We ran r2SCAN+rVV10 on the reaction [C4H10O2Si]H* + HfCl4 → [C4H10O2Si]HfCl3* + HCl at a full inhibitor layer of butyltrihydroxysilane (bound by Si(nBu)(OH)3 + H* → SiC4H11O2* + H2O; 2.8 per nm²) on amorphous SiO2 surface bearing 4.1 OH groups per nm² (slab cell with a surface area of 1.45 nm²) (remark: one patch of a glass that a learned potential made; the slab has a lower form) and found that its length of the reacting H–Cl bond in the transition-state structure is 1.40 Å, its length of the reacting Hf–O bond in the transition-state structure is 2.04 Å, its length of the reacting O–H bond in the transition-state structure is 1.42 Å and its length of the reacting Hf–Cl bond in the transition-state structure is 2.86 Å.
We ran r2SCAN+rVV10 on the reaction O-H* + MoCl5 → O-MoCl4* + HCl at a full inhibitor layer of acetylacetone (enol) (bound by Hacac + OH* → C5H7O2* + H2O; 3.1 per nm²) on amorphous Ta2O5 with 4.7 OH per nm² (1.27 nm² cell) (remark: one patch of a glass that a learned potential made; the slab has a lower form) and found that its length of the reacting H–Cl bond in the transition-state structure is 1.47 Å, its length of the reacting Mo–O bond in the transition-state structure is 1.90 Å, its length of the reacting O–H bond in the transition-state structure is 1.32 Å and its length of the reacting Mo–Cl bond in the transition-state structure is 2.61 Å.